DFT results

compound  symmetry  case  experimental value  method  remark  result
magnesium selenide (MgSe)  P-43m, no. 215  -  MgSe (phase not stated): formation enthalpy -65.2 kcal/mol (298 K)  r2SCAN+rVV10  -  enthalpy of formation -1.3 eV atom⁻¹
Tm3ScV4Ge4  P4mm  -  -  DFT-r2SCAN  4f moments left out  largest local moment 1.97 Bohr magnetons; magnetization 0.00 T; magnitude of the spin polarization at the Fermi level 0.00 %
AlO(NO3)  Pnma, no. 62  -  -  an optimally tuned hybrid (PBE-based)  -  computed Eg,dir − Eg,fund (OT hybrid functional) 0.21 eV; tuned short-range Fock exchange fraction α 36.1 %; Wannier spread Ω of the orbital used for tuning 0.99 Å²
calcium dichloride (CaCl2)  Fm-3m, no. 225  -  -  DFT-r2SCAN  -  K0 43 GPa
rubidium polyphosphate (RbPO3)  P1, no. 1  -  -  DFT-r2SCAN  -  rigidity modulus 10 GPa; modulus of elasticity in tension 27 GPa
Cr2InAs3  P3m1, no. 156  -  -  r2SCAN+rVV10  -  mass per unit volume 6.13 g/cm³; energy relative to competing phases 101 meV atom⁻¹; E_coh 3.51 eV atom⁻¹; electronic DOS g(EF) 0.11 per eV per atom
NbCr2GaC2  P63/mmc, no. 194  double counting: fixed, bands: pbesol, kelvin: 600  -  PBEsol+DMFT at 600 K with a fixed double counting  -  smaller of the magnetic-ion shares of the valence and conduction band edge states in DMFT, taken as 0 when no gap exists or a wide band sets it 0.00 %
SrOs2O6  R32  -  -  HSE06 fit to orders, Monte Carlo  classical, and 1990 K with the quantum factor  Néel temperature from HSE06 energy mapping 1011 K
GeV2O7  R-3c, no. 167  -  -  DFT-r2SCAN  -  computed energy band gap 3.4 eV
WAsO4  Pmm2, no. 25  -  -  r2SCAN+rVV10  -  mean atomic volume 16 Å^3/atom
Au4PCl  Cmcm  -  -  r2SCAN+rVV10  -  enthalpy of formation 0.0 eV atom⁻¹
Ni3GaAs3  Cm  -  -  r2SCAN+rVV10  -  enthalpy of formation -0.3 eV atom⁻¹